Calculated properties

rhombohedral Ba2Pt2Al(11-20) surface (space group R-3m), 8.7 Å thin film by MS0 (remark: doubtful: it includes the strain energy of another functional's geometry) => surface energy 0.65 J/m²